Computed values

When the reaction O-H* + Ru(EtCp)2 → O-Ru(EtCp)* + EtCpH (Ru(EtCp)2 = bis(ethylcyclopentadienyl)ruthenium) at a full inhibitor layer of acetylacetone (enol) (bound by Hacac + OH* → C5H7O2* + H2O; 3.6 per nm²), less one molecule per cell, on amorphous Al2O3 with 7.2 OH per nm² (1.11 nm² cell, gas at 10 Pa) is calculated with transition-state theory on ωB97M-V//r²SCAN+rVV10 (remark: not checked against measurements; an unconfirmed saddle; one patch of a glass that a learned potential made; the separated products may be too high; the slab has a lower form; with estimated vibrations), the log10 of the net rate per site in s⁻¹, ignoring competing reactions (150 °C) is -29.1, the log10 of the net rate per site in s⁻¹, ignoring competing reactions (250 °C) is -23.8 and the log10 of the net rate per site in s⁻¹, ignoring competing reactions (350 °C) is -20.3.
When a surface Mo atom (bonded to 2 O, H and 10 Mo; 1.1 Å below the adsorbate-free surface's top heavy atom) beside reacted SiHMe3 (split into C3H9Si (on O) and H (on Mo)) on O-covered Mo(110) (0.50 ML, threefold sites, 2×1) (coverage 0.89 × 10¹⁴ cm⁻²) is calculated with r²SCAN on r²SCAN+rVV10 geometries (remark: other products may be lower), the Bader charge of Mo (ground state) is 0.73 e and the Bader charge of Mo (with the core hole, counting its charge) is 0.27 e.